Task: estimate the vdW-DF-C09 result for monoclinic ZnSnGe2O6 in C2/c (remark: doubtful: it includes the strain energy of another functional's geometry).
Answer: formation energy -1.50 eV/atom

Q: What does HSE06+D3 give for orthorhombic VTaSe5 in Pmn2_1?
A: The energy of mixing from V2Se5 and Ta2Se5 in the Pmmn structure is 5.806 meV/atom.

Task: estimate the DFT-r2SCAN result for monoclinic Pd3Pt4Ir in C2/m.
Answer: lattice constant a 5.514 Å, lattice constant b 5.514 Å and lattice constant c 8.344 Å

Task: estimate the DFT-HSE06 result for the (110) surface of NaNiO2 in P21/c (11.7 Å film).
Answer: calculated band gap 1.70 eV

Q: What does rev-vdW-DF2 give for neutral interstitial C in hexagonal Pb3La5Se in P6_3/mcm (36-atom supercell)?
A: The density of states within about 0.4 eV of the Fermi level is 0.654 states/eV per atom.

Q: What does DFT-HSE06 give for a film, in (100) orientation, of SnNiSc (ca. 10 Å thick, outermost tin exchanged for silicon)?
A: The calculated band gap is 0.00 eV.

Q: What does BEEF-vdW give for monoclinic Fe2CoSe4(010) surface in C2/m (8.7 Å thick layer)?
A: The magnetic moment is 0.44 μB/atom.

Q: What does DFT-PBEsol give for tetragonal ordered Cd0.5Hg0.5Te(110) surface in I-42d (11.5 Å thick layer)?
A: The surface energy is 0.23 J/m2.

Task: estimate the DFT-HSE06 result for a Ga-for-In substitution in tetragonal InAgMg2Se4 in I-42m (substitution level 1/5).
Answer: calculated widest gap near the Fermi level 2.289 eV and calculated gap between filled and empty levels 2.289 eV

Task: estimate the DFT-r2SCAN result for a W-for-Nb substitution (next to 1 In, 12 Mn and 3 Nb) in trigonal InMn8Nb3 in P3m1 (substitution level 1/9) (remark: doubtful).
Answer: density of states within about 0.4 eV of the Fermi level 0.931 states/eV per atom, spin polarisation near the Fermi level 17.92 %, net spin moment of the cell 24.39 μB and largest spin moment on one atom 2.337 μB

Task: estimate the DFT-PBEsol result for tetragonal Sn2GaZr5 in I4/mcm.
Answer: elastic constant C33 177.8 GPa, elastic constant C44 45.91 GPa, Poisson's ratio (Hill average) 0.285, longitudinal speed of sound in a polycrystal 5.092 km/s, transverse speed of sound in a polycrystal 2.791 km/s and elastic Debye temperature 336.2 K

Q: What does DFT-HSE06 give for a neutral Ga vacancy in AgGa2Al5 in C2/m (32-atom cell)?
A: The density of states within about 0.4 eV of the Fermi level is 0.316 states/eV per atom.

Task: estimate the DFT-PBEsol result for tetragonal MoW2Ta in P4mm.
Answer: bulk modulus 284 GPa

Q: What does DFT-r2SCAN give for a vanadium-for-Si substitution in hafnon (HfSiO4) (substitution level 1/8)?
A: The lattice constant a is 6.603 Å, the lattice constant c is 6.010 Å, the mean distance from the doped site to its 4 nearest neighbours is 1.756 Å and the change in volume per atom is 1.288 %.

Q: What does DFT-PBEsol give for a film, in (10-10) orientation, of Ir3Mg2Sb (about 8 Å thick, orientation given in the ordered crystal's axes, with zinc in place of the outermost magnesium)?
A: The density of states within about 0.2 eV of the Fermi level is 0.625 states/eV per atom.

Task: estimate the DFT-r2SCAN result for a neutral Zn self-interstitial in orthorhombic Zn4Ba3Si4 in Immm (33-atom cell, μi = μi(pure element)).
Answer: formation energy 1.29 eV

Task: estimate the mTASK result for a neutral Zr-on-Hf antisite in rhombohedral TiZr3Hf3N8 in R-3m (30-atom supercell).
Answer: density of states within about 0.4 eV of the Fermi level 0.198 states/eV per atom

Task: estimate the rVV10 result for a sheet of HfZr3S8 in R-3m (2 layers).
Answer: ionization potential 6.50 eV

Q: What does SCAN+rVV10 give for a film, in (100) orientation, of Ga3Pt2Mg4 (about 14 Å thick, orientation given in the ordered crystal's axes, with indium in place of the outermost magnesium)?
A: The work function is 4.41 eV.

Q: What does AM05 give for the (010) surface of TiNbMoCo in Imm2 (8.5 Å film)?
A: The work function is 3.77 eV.

Task: estimate the DFT-HSE06 result for a Zn-for-Bi substitution in cubic BiAgFr2Cl6 in Fm-3m (substitution level 1/4) (remark: doubtful: it includes the strain energy of another functional's geometry).
Answer: substitution energy 1.37 eV

Q: What does DFT-PBEsol give for monoclinic Cd6S5Te(100) surface in C2 (18.9 Å thick layer)?
A: The ionization potential is 5.69 eV.

Q: What does DFT-HSE06 give for a Cl-for-Se substitution in rhombohedral TaLi3SSe3 in R3m (substitution level 1/12)?
A: The substitution energy is 0.55 eV.

Task: estimate the MS-PBEl result for Hf3TaSiGe in Aem2.
Answer: density of states within about 0.4 eV of the Fermi level 0.404 states/eV per atom

Q: What does DFT-HSE06 give for orthorhombic BiY3O4Se2 in Amm2?
A: The density is 6.543 g/cm³, the mean distance to the nearest neighbour is 2.425 Å, the lattice constant a is 5.407 Å, the lattice constant b is 5.411 Å, the lattice constant c is 12.10 Å and the mean distance from Bi to its 4 nearest neighbours is 2.241 Å.

Q: What does N12-SX give for Cs3La3Te5S in Cm (remark: doubtful: it includes the strain energy of another functional's geometry)?
A: The energy of mixing from CsLaS2 and CsLaTe2 in the R-3m structure is 12.49 meV/atom.

Q: What does DFT (LDA) give for monoclinic Ta2Y2C3(001) surface in C2/m (10.9 Å thick layer)?
A: The calculated band gap is 0.00 eV.

Q: What does optPBE-vdW give for orthorhombic RhSr2BaO5(100) surface in Immm (7.6 Å thick layer)?
A: The work function is 3.17 eV.

Task: estimate the DFT-PBEsol result for cubic GaNiTa in F-43m.
Answer: calculated widest gap near the Fermi level 0.288 eV and calculated gap between filled and empty levels 0.288 eV

Q: What does PBEsol+D3 give for triclinic ordered Mg0.5Zn0.5InSiN3 in P1 (remark: doubtful: it includes the strain energy of another functional's geometry)?
A: The formation energy is -0.76 eV/atom.

Q: What does DFT (LDA) give for monoclinic ordered Sn1.75Si0.25GeC in Cm (remark: doubtful: it includes the strain energy of another functional's geometry)?
A: The energy of mixing from Si2CGe and Sn2CGe in the Pmc21 structure is -1.692 meV/atom.

Task: estimate the HSE06+D3(BJ) result for monoclinic ordered Ta2CSe0.5S1.5 in Pm.
Answer: density of states within about 0.4 eV of the Fermi level 0.200 states/eV per atom and energy of mixing from Ta2CS2 and Ta2CSe2 in the R-3m structure 0.810 meV/atom